Simulation summary

InAs(110) [F-43m]/AgInSe2(110) [I-42d] stack
functional: r²SCAN+rVV10
interfacial work of separation: 1.12 J m⁻²
minimum interfacial distance: 2.53 angstrom
interface dipole potential step ΔV: -0.352 eV

MgSiAs2(110) [I-42d] grown on ZrGeTe4(010) [Cmc2_1]
functional: r²SCAN+rVV10 with HSE06 band edges
barrier height for holes going from the film to the substrate: -0.948 eV
barrier height for electrons going from the substrate to the film: 0.170 eV

P21/c MoO2(010) on I41/amd Mg2NF(001)
functional: r²SCAN+rVV10
remark: this method failed a lab check: work of separation
interfacial work of separation: 1.08 J m⁻²

ScNiSb(100) [F-43m] grown on InP(100) [F-43m], lattice match 2
functional: r²SCAN+rVV10 with HSE06 band edges
barrier height for holes going from the film to the substrate: 1.09 eV
barrier height for electrons going from the substrate to the film: 0.0711 eV

Ta(110) [Im-3m]/Lu2Si2O7(110) [C2/m] stack, lattice match 2
functional: r²SCAN+rVV10
remark: this method failed a lab check: work of separation
interfacial work of separation: 1.51 J m⁻²

a-Ga0.8Ge0.2O1.6/GaN insulator-semiconductor interface
functional: r²SCAN with hybrid band edges
remark: a learned potential made the glass
valence band offset (barrier for holes from the semiconductor into the insulator): 1.13 eV

Li/Ga2AsSb(001) stack
functional: r²SCAN with HSE06 band edges
remark: this method failed a lab check: a barrier's change between two contacts on one III–V crystal; this method failed a lab check: a barrier's change between two nitrides or other such compounds on Si or Ge
ΦBn: -0.378 eV
ΦBp: 0.790 eV

PtGe/Ga2AsSb(001) stack
functional: r²SCAN
interface energy: 0.443 J m⁻²

Li-Ni-Cd compound LiNi4Cd8 (I4/mmm)
functional: r²SCAN
volume per atom: 17.6 Å3/atom

Hf3SiO8 (P-43m)
functional: G0W0 with spin-orbit coupling
computed E_gap: 6.57 eV

P63/mmc K3Sb(0001) on Fd-3m Si(110), fit 3
functional: r²SCAN+rVV10
interfacial work of separation: 0.881 J m⁻²
minimum interfacial distance: 2.68 angstrom
interface dipole potential step ΔV: -3.06 eV

R-3 CaSnO3(01-12) on P42/nmc HfO2(101)
functional: r²SCAN+rVV10 with HSE06 band edges
barrier height for holes going from the film to the substrate: -0.495 eV
barrier height for electrons going from the substrate to the film: -2.00 eV

IrW/a-ZrO2 interface
functional: r²SCAN
remark: a learned potential made the glass
workfunction of the detached gate metal: 4.53 eV
rigid work of separation: 3.08 J m⁻²

CdTe(110) [F-43m] grown on MgO(100) [Fm-3m], lattice match 2
functional: r²SCAN+rVV10 with HSE06 band edges
barrier height for holes going from the film to the substrate: 1.13 eV
barrier height for electrons going from the substrate to the film: -4.27 eV

Pbca PdSe2(001) on R-3m CuGaO2(01-12)
functional: r²SCAN+rVV10 with HSE06 band edges
barrier height for holes going from the film to the substrate: 0.748 eV

I-4 ZnGa2Se4(100) on Pbcn Rh2O3(100)
functional: r²SCAN+rVV10
interfacial work of separation: 0.792 J m⁻²
minimum interfacial distance: 2.36 angstrom
interface dipole potential step ΔV: 1.30 eV

Co(0001)/KCl(110) stack
functional: r²SCAN+rVV10
remark: this method failed a lab check: a work of adhesion's change between two substrates
interfacial work of separation: 0.510 J m⁻²
W_adh (upper limit 2 × metal surface energy): 0.507 J m⁻²
wetting angle: 143 deg

bismuth tantalate (Pnna)
functional: r²SCAN
net magnetic moment μ: 0.00 Bohr magnetons per atom

TaSi2(0001) [P6_422]/Ag(111) [Fm-3m] stack
functional: r²SCAN+rVV10
interfacial work of separation: 2.59 J m⁻²
minimum interfacial distance: 2.63 angstrom
work function of the film minus that of the substrate: -0.169 eV

Cu3Au(111) on HfSiO4(100) (zircon structure)
functional: r²SCAN+rVV10 with HSE06 band edges
ΦBn: 2.75 eV

ZnSe(110) [F-43m]/Ca3WO6(001) [P2_1/c] stack, lattice match 4
functional: r²SCAN+rVV10
interfacial work of separation: 1.05 J m⁻²
minimum interfacial distance: 1.92 angstrom
interface dipole potential step ΔV: 1.78 eV

Bi2O2S(021) [Pnnm] grown on La2O3(01-11) [P-3m1]
functional: r²SCAN+rVV10 with HSE06 band edges
barrier height for holes going from the film to the substrate: 1.37 eV
barrier height for electrons going from the substrate to the film: -2.57 eV

W5Si3(110) [I4/mcm]/Sc2Te3(001) [Fddd] stack
functional: r²SCAN+rVV10
minimum interfacial distance: 2.76 angstrom
interface dipole potential step ΔV: 0.219 eV

Re3Ti on amorphous Al2O3
functional: r²SCAN
remark: a learned potential made the glass; this method failed a lab check: effective work function on HfO₂
effective work function: 3.91 eV